PBEsol run on Si: the Si(001) surface with 2 Sn and 1 H added, structure 536d69 finished: energy from the start = -0.34 eV
PBEsol run on HfO2: monoclinic HfO2 with 2 Al and 2 H added, and 2 Hf and 1 O removed, in charge state +2, structure a21dd0 finished: energy from the start = 0.27 eV
PBEsol run on Cu: the Cu(111) surface with 3 O and 3 H added, structure 906ac7 finished: energy from the start = -0.42 eV